According to r2SCAN, Ga2CdSiO6 (space group No. 15) has a ΔEf of -2.2 eV/atom. According to r2SCAN, CdHgLi2F6 (space group No. 8) has a ΔEf of -2.5 eV/atom. According to r2SCAN, Ga8Rh2Co (space group No. 12) has a ΔEf of -0.3 eV/atom. According to r2SCAN, Pt4SrBa (space group No. 216) has a ΔEf of -0.9 eV/atom. According to r²SCAN+rVV10, Mo6CuTe6 (space group No. 12) has a ΔEf of -0.2 eV/atom. At the r2SCAN level, orthorhombic HfCaO3 (space group No. 62) shows a ΔEf of -3.7 eV/atom. Measurements on it find a formation enthalpy of -433 kcal/mol (298 K). At the r2SCAN level, Ru5Y2SiB2 (space group No. 127) shows a ΔEf of -0.6 eV/atom. At the r2SCAN level, ZnIr4Rh5 (space group No. 123) shows a ΔEf of -0.1 eV/atom. At the r2SCAN level, Co9MoV2 (space group No. 123) shows a ΔEf of 0.0 eV/atom. At the r2SCAN level, Sr2AsN2 (space group No. 12) shows a ΔEf of -0.8 eV/atom. According to r²SCAN+rVV10, Rh2PtK2Se6 (space group No. 12) has a ΔEf of -0.8 eV/atom. At the r²SCAN+U level, Rb8Fe2O7 (space group P21/c) shows a ΔEf of -1.5 eV/atom. According to r2SCAN, Rh5Y3Si2 (space group No. 127) has a ΔEf of -1.0 eV/atom. At the r2SCAN level, AuPdSr6Ba2 (space group No. 225) shows a ΔEf of -0.3 eV/atom. According to r²SCAN+rVV10, C8H10N2O3 (space group Cc) has a ΔEf of -0.2 eV/atom. At the r²SCAN+U level, ZrCe3O7 (space group No. 63) shows a ΔEf of -3.8 eV/atom. According to r²SCAN+rVV10, C9H12Cu2N8O3 (space group No. 2) has a ΔEf of -0.2 eV/atom. According to r²SCAN+U, NpRb3O4 (space group No. 13) has a ΔEf of -2.4 eV/atom. At the r2SCAN level, SrAu11Ga (space group C2/m) shows a ΔEf of -0.3 eV/atom. At the r²SCAN+rVV10 level, ZnCs2TeS (space group No. 11) shows a ΔEf of -1.1 eV/atom. At the r2SCAN level, SnAu5Sr6 (space group No. 71) shows a ΔEf of -0.8 eV/atom. According to r2SCAN, CuPd12La4 (space group No. 229) has a ΔEf of -0.8 eV/atom. According to r2SCAN, AlZnCa4 (space group No. 123) has a ΔEf of -0.2 eV/atom. At the r2SCAN level, In4MgCaS8 (space group No. 160) shows a ΔEf of -1.1 eV/atom. According to r2SCAN, Sc2Mg2CuAuZn2 (space group P-4m2) has a ΔEf of -0.4 eV/atom. According to r²SCAN+rVV10, C8H14Cl4CuN4S2 (space group No. 2) has a ΔEf of -0.3 eV/atom. At the r²SCAN+rVV10 level, PuGeI6 (space group C2/m) shows a ΔEf of -0.8 eV/atom. At the r2SCAN level, ZnAu3La3 (space group No. 12) shows a ΔEf of -0.8 eV/atom. At the r2SCAN level, Pd2ZrSrSb2 (space group No. 164) shows a ΔEf of -0.9 eV/atom. According to r2SCAN, Mo2K3O7Br (space group No. 194) has a ΔEf of -2.2 eV/atom. According to r2SCAN, Cu11Mg4O15 (space group Pm) has a ΔEf of -1.3 eV/atom. According to r²SCAN+rVV10, TaBaNaSe4 (space group No. 11) has a ΔEf of -1.4 eV/atom.